First-principles data

SnGeSi5C in I-4, tetragonal
functional: TASK
hole mass (harmonic mean over directions): 0.331 m_e

NbIn in I4/mmm, tetragonal, neutral Nb-site vacancy (V_Nb), 24-site supercell
functional: HSE06
density of states within about 0.4 eV of the Fermi level: 0.488 states/eV per atom

K2MnCl4Br2 in I4/mmm, (101) surface, 5.7 Å film
functional: PBEsol+DMFT
largest lasting moment of a d shell in the paramagnet: 3.307 μB
largest instantaneous moment of a d shell: 3.515 μB

TaSnS2Se2 in P-3m1, N substituting for S, 1 in 8
functional: PET-OMat-S (machine-learned potential)
remark: doubtful: it includes the strain energy of another functional's geometry
substitution energy: 2.04 eV

SrCa2Ir(001) surface in Cmcm, orthorhombic, 9.2 Å slab
functional: LDA
work function: 1.82 eV

MgGa2, (0001)-oriented film, roughly 10 Å in thickness, outermost Ga sites occupied by Al
functional: HSE06
computed band gap: 0.00 eV

HfPt2Ni in P4/mmm, tetragonal, Sc-for-Hf substitution (Sc_Hf), 1 of 8 replaced
functional: r2SCAN+rVV10
substitution energy: -0.34 eV

ordered RbMg0.5Cd0.5F3 in Fm-3m, cubic
functional: PBEsol
formation energy: -2.86 eV/atom

CaTi2O4 in Cmcm, orthorhombic, Pt-for-Ca substitution (Pt_Ca), 1 of 6 replaced
functional: HSE06
remark: doubtful: it includes the strain energy of another functional's geometry
substitution energy: 4.74 eV

ordered Ba0.75Ca0.25(110) surface in P4/mmm, tetragonal, 13.5 Å slab
functional: r2SCAN+SOC
work function: 2.43 eV

Ni3PdCu in Cmcm, orthorhombic
functional: HSE06
magnetic moment: 0.59 μB/atom

HfO2(100) surface in C2/m, monoclinic, 7.7 Å slab
functional: PET-OMAD-S (machine-learned potential)
surface energy: 1.12 J/m2

Au2In3Sb in P-4m2, tetragonal, Pb-for-In substitution (Pb_In) (site 3 of 3), 8.33% Pb doping
functional: SCAN+rVV10
density of states within about 0.4 eV of the Fermi level: 0.322 states/eV per atom

MnAu4Ag(101) surface in P4/mmm, tetragonal, 12.5 Å slab
functional: HSE06
remark: not the ground state; doubtful
spin polarisation near the Fermi level: -5.47 %

LaLu3Te2SeS in Pm, monoclinic
functional: LDA
remark: doubtful: it includes the strain energy of another functional's geometry
formation energy: -1.60 eV/atom

Ti2Pt2AlSb in I-42d, tetragonal
functional: MS0
formation energy: -1.04 eV/atom

Zr2MoRh in P4/mmm, tetragonal, Nb-for-Mo substitution (Nb_Mo), 1 of 8 replaced
functional: PBEsol
substitution energy: 0.24 eV

Y7Co2Te2 in Imm2, orthorhombic, Se-for-Te substitution (Se_Te) (8-fold site), 1 of 6 replaced
functional: r²SCAN
substitution energy: -0.65 eV

ZnTe in P6422, (11-20) surface, 9.2 Å film
functional: PBEsol
ionization potential: 4.66 eV
measured: ZnTe (phase not stated): ionisation energy = 5.76 eV (photothreshold)

La2Zn7Ga in P-4m2, neutral Zn vacancy (site 4 of 5), 30-atom cell, from the pure elements
functional: HSE06
remark: doubtful: it includes the strain energy of another functional's geometry
formation energy: 1.26 eV

ThNiPb(110) surface in F-43m, cubic, 11.6 Å slab
functional: HSEsol+SOC
computed band gap: 0.00 eV

Cs2MgCl4(001) surface in I4/mmm, tetragonal, 8.4 Å slab
functional: HSE06
electron affinity: 0.75 eV

ordered Hg0.5Zn0.5S in Pmc2_1, orthorhombic, Cd-for-Hg substitution (Cd_Hg), 25% Cd doping
functional: HSE06
lattice constant a: 3.978 Å
lattice constant b: 6.962 Å
lattice constant c: 6.562 Å
mean distance from the doped site to its 4 nearest neighbours: 2.539 Å
change in volume per atom: -0.192 %

CrFeSi in F-43m, cubic
functional: HISS
computed widest gap near the Fermi level: 1.508 eV
computed gap between filled and empty levels: 1.508 eV

H4CoO2Br2 in C2/m, monoclinic, I-for-Br substitution (I_Br), 1 of 6 replaced
functional: PBEsol
lattice constant a: 9.131 Å
lattice constant b: 8.423 Å
lattice constant c: 3.758 Å
mean distance from the doped site to its 2 nearest neighbours: 2.355 Å
change in volume per atom: 3.237 %

FeCoPt4Ni4 in P4mm
functional: r²SCAN
computed band gap: 0.00 eV

In2CrO6 in I-42m, tetragonal
functional: evGW0@PBEsol
onset of strong absorption (10 per μm): 4.291 eV
reflectance at 589 nm: 14.30 %
refractive index at 589 nm: 2.216
extinction coefficient at 589 nm: 0.000
refractive index at 193 nm: 2.418
extinction coefficient at 193 nm: 1.151

W3Mo2S7Se3 in Cm, sheet, 1 layer
functional: vdW-DF3-opt2
remark: doubtful
ionization potential: 5.64 eV

NiSe2 in I41/amd, (001) surface, 9.7 Å film
functional: SOGGA
work function: 4.82 eV

ordered Cs2K0.5Li0.5FeF6 in R-3m, rhombohedral, Mn-for-Fe substitution (Mn_Fe), 1 of 4 replaced
functional: r²SCAN
lattice constant a: 6.353 Å
lattice constant c: 30.84 Å
mean distance from the doped site to its 6 nearest neighbours: 1.944 Å
change in volume per atom: 0.038 %

SrNi5P2(100) surface in Immm, orthorhombic, 9.1 Å slab
functional: optPBE-vdW
work function: 3.91 eV

NaLiZnO2 in C2/m, (100) surface, 21.1 Å film
functional: HISS
ionization potential: 5.58 eV